Calculated properties

[r2SCAN+rVV10] aminated monoclinic HfO2(001) surface carrying 3.8 μ-NH2 and 3.8 μ-OH groups per nm², etch step *Hf + *OH + HCl(g) + H2O(g) → *Hf-Cl + H2O(g) + H2O(g) (HCl turning OH into H2O, with H2O as the proton's relay), 1.06 nm² cell (remark: other bonds change too; the surface is metastable, as it has a lower form): ΔE_ZPE for the reaction, from isolated reactants to isolated products = 0.03 eV